Formula	Space group	Case	Method	Remark	Result
a single Mn adatom at an A step (with a square microfacet) of Ru(0001)	-	-	transition-state theory on r2SCAN+rVV10 with PBEsol's prefactor	this method missed its lab check on barriers; the program warned about an electronic state; the slab's magnetism may be an artefact; the prefactor is assumed, and may be tenfold off	interlayer mass-transport rate per path, exchange mechanism, downward, at 25 °C 0.014 s⁻¹; interlayer mass-transport rate per path, exchange mechanism, downward, at 100 °C 10 s⁻¹; interlayer mass-transport rate per path, exchange mechanism, downward, at 250 °C 19000 s⁻¹; interlayer mass-transport rate per path, exchange mechanism, downward, at 400 °C 1.2e+06 s⁻¹
CH3F on the (100) surface of iridium	-	-	rev-vdW-DF2	this method missed its lab check	chemisorption or physisorption energy (negative if bound) -0.23 eV; E_f [CH4(g)/HF(g)/H2(g) reference] 0.88 eV
In-Ga-Zn oxide (amorphous, 3:1:2 metal atomic ratio)	-	H atom (neighbours In at 1.90 Å (which has 5 O), In at 1.95 Å (5 O); nearest O at 2.47 and 2.50 Å) at interstitial H (charge -1; as H on metal; nearest metals In at 1.9 Å, In at 2.0 Å, Zn at 2.3 Å, Zn at 2.8 Å and In at 3.2 Å)	LAK on r2SCAN geometries	such values missed their lab check, which had only other elements; a learned potential made the glass; usually not the lowest form at this charge; the sign means little, as η is near 1	electric quadrupole coupling constant C_Q of the ²H nucleus -0.036 MHz; EFG asymmetry parameter η 0.92
a single Cu adatom at an A step (with a square microfacet) of Ag(111)	-	-	RPBE	the same calculation in r2SCAN+rVV10 missed its lab check on barriers	hop barrier on the terrace at the top of the step 0.072 eV; step-edge diffusion barrier (hopping along the step's foot) 0.327 eV; energy barrier for an adatom at the upper step edge to hop down to the lower terrace 0.367 eV; Ehrlich-Schwoebel (ES) barrier, hopping mechanism, as descent saddle minus terrace saddle 0.284 eV; step-descent barrier by exchange, from the upper step edge 0.219 eV; Ehrlich–Schwoebel barrier for exchange (step-descent saddle energy minus terrace saddle energy) 0.136 eV
TiSi	Pnma	Si migration by the vacancy mechanism, self-diffusion, axes b < c < a, rich limits set by the pure elements or spontaneous vacancies, ignoring other compounds	PBEsol on r2SCAN geometries	the same calculation in r2SCAN missed its lab check; diffusion in real samples may be far faster	E_a for diffusion, equilibrium c_v, Ti-rich 4.09 eV; E_a for diffusion, equilibrium c_v, Si-rich 5.80 eV
ScF3(100) at its fivefold site	-	reaction Sc(OiPr)3* → Sc vacancy + Sc(OiPr)3(g) at a top Sc atom (originally bonded to 5 F), 1.62 nm² surface cell	rev-vdW-DF2//r2SCAN+rVV10	not checked against measurements; a state may be metastable; includes a rearrangement of the surface; the vacancy's form may be peculiar to r2SCAN+rVV10	etch product desorption energy 4.95 eV
R3m InGaZnO4 with Zr substituted for 4% of the Zn atoms (4.9×10²⁰ cm⁻³)	-	periodically doped crystal, Ga and Zn segregated by layer, neutral dopants, cell held at the pristine r2SCAN size and shape, no spin-orbit interaction	LAK on r2SCAN geometries	the same calculation in HSE06 missed its lab check	conductivity effective mass along c (pristine host, rigid-band model, same electron density) 0.426 m_e; optical effective mass perpendicular to the c axis (undoped host, rigid bands, same electron concentration) 0.412 m_e
Hf silicate Si-O scission by F⁻(aq) (cluster model Si(OH)3-OHf(OH)3)	-	3 added explicit waters, c(etchant) = 1 mol/L, along the associative path	PBE0-D3(BJ)/SMD//B3LYP-D4	this method missed its lab check; the change with temperature is unreliable; the metal has fewer neighbors than in many solids, so may react far more easily than its film; the metal may hold too few waters; forms with a further bridge, which can be much lower, were left out	log10 k (Eyring, per bond, k in s⁻¹, 80 °C, 1 M etchant) 3.5
F-terminated m-HfO2(-111) (18.3 F nm⁻²)	-	reaction Hf* + 4 F* + H(Me2amd)(g) → Hf vacancy + HfF3(Me2amd)(g) + HF(g) (Me2amd = N,N'-dimethylacetamidinate) at a top Hf atom (originally bonded to 6 F; already out on the surface, 6.3 Å from its lattice site), rebuilt surface, 1.31 nm² simulation cell	ωB97M-V//r2SCAN+rVV10	r2SCAN+rVV10 missed its lab check on which materials etch; the surface has many rebuilt forms, and lower ones may exist; the surface is metastable, as it has a lower form	overall energy of reaction per atom etched 2.74 eV
ZrO2 glass	-	reaction Zr-O + HBr → Zr-Br + H-O of one molecule with one Zr-O bond, for one representative 2.18 Å Zr–O bond, attacked Zr coordinated by 7 O, leaving O by 3 Zr, at 102° and 103° to the breaking bond	r2SCAN+rVV10	a learned potential made the glass; other bonds change too; the attacked bond doesn't fully break	ZPE of the transition state minus that of the free gas and the empty glass 0.08 eV; ZPE-corrected minus uncorrected reaction energy (both measured from the free gas and the empty glass) 0.17 eV
OH adsorbed on GaN(0001) with 3/4 ML Cl (three Cl per four top Ga atoms)	-	0.95 intact molecules per nm²	RPBE-D3//r2SCAN+rVV10	not checked against measurements; the slab has an unscreened polarization field; at best metastable, as a reacted form is lower in r2SCAN+rVV10	E_slab+ads − E_slab − E_ads,free -1.51 eV
ferroelectric orthorhombic HfO2	-	Si_Hf-Y_Hf, charge 0, spin 1/2, about C1 symmetry, nucleus: Y with 8 O at 2.21 to 2.81 Å, part of the defect, 4.44 Å from the atom with the most spin	HSE06 hybrid DFT	a lower, rearranged state exists; the electron may be partly the host's own	atomic spin population (Voronoi partitioning) 0.000 electrons